| formula | symmetry | system | functional | volume per atom [Å3/atom] |
|---|---|---|---|---|
| Ba4Ti3O10 | Cmce | -0.75% uniaxial strain along [010] | PBEsol | 13.6 |
| ScCdSi | P$\bar{6}$m2 | - | LDA | 17.8 |